HfZrSn4S8Se4 in Cm
functional: r2SCAN+D3(BJ)
average distance d_avg from Hf to the 6 nearest atoms: 2.604 Å
average distance d_avg from Zr to the 6 nearest atoms: 2.624 Å

Hf2GeSiO8 in Pm
functional: PBEsol
average distance d_avg from Hf to the 6 nearest atoms: 2.057 Å

HfTiSi₂O₈ in Immm
functional: PBE
average distance d_avg from Hf to the 6 nearest atoms: 2.057 Å

HfTiCl₈ (hafnium titanium chloride) in P2
functional: PBE+D3(BJ)
average distance d_avg from Hf to the 6 nearest atoms: 2.478 Å
average distance d_avg from Ti to the 6 nearest atoms: 2.382 Å

Hf2TiVO8 in P-1
functional: PBEsol
average distance d_avg from Hf to the 6 nearest atoms: 2.070 Å

SnHf2SiO8 in P-1
functional: PBE
average distance d_avg from Hf to the 6 nearest atoms: 2.091 Å

BaSrHfTiO₆ in Pmm2
functional: PBEsol
average distance d_avg from Hf to the 6 nearest atoms: 2.063 Å

Ba₄HfZr₃S₁₂ (barium hafnium zirconium sulfide) in P1̄
functional: r²SCAN
average distance d_avg from Hf to the 6 nearest atoms: 2.528 Å

ZrHf₃O₈ (zirconium hafnium oxide) in C2/m
functional: PBE
average distance d_avg from Hf to the 6 nearest atoms: 2.097 Å

Ta₄HfNbC₆ (tantalum hafnium niobium carbide) in Cmmm
functional: PBE
average distance d_avg from Hf to the 6 nearest atoms: 2.261 Å

Hf₂ZrTiTe₈ (hafnium zirconium titanium telluride) in P2/m
functional: PBE+D3(BJ)
average distance d_avg from Hf to the 6 nearest atoms: 2.855 Å
average distance d_avg from Zr to the 6 nearest atoms: 2.876 Å

HfZr₂CN₂ in Cmcm
functional: PBE
average distance d_avg from Hf to the 6 nearest atoms: 2.295 Å